Simulation summary

At the RPBE//rev-vdW-DF2 level, the NiSi(010) surface step CH3CH2CH2N(CH3)CH3(ad) → CH3CHCH2N(CH3)CH3(ad) + H(ad) (Ni/Si-terminated, cell edges b < a < c) (remark: not checked against measurements) shows a surface reaction energy ΔE, each adsorbate in its own cell of -0.37 eV.

According to rev-vdW-DF2, breakdown of CCHCHCC already adsorbed on iridium (100) into CCHCHC* and adsorbed C (remark: not checked against measurements) has a surface reaction energy ΔE, each adsorbate in its own cell of -0.43 eV.

According to RPBE//rev-vdW-DF2, Ni(CH3N(CH3)CH2CHN(CH3)CH3)Cl2* dissociation to NiCl2* and CH3N(CH3)CH2CHN(CH3)CH3* on Al-terminated NiAl(100) (remark: this method puts whole depositions too far uphill) has a surface reaction energy ΔE, each adsorbate in its own cell of -0.39 eV.

At the rev-vdW-DF2 level, the reaction NH* + O* → OH* + N* on Rh(100) (remark: not checked against measurements) shows a surface reaction energy ΔE, each adsorbate in its own cell of 0.17 eV.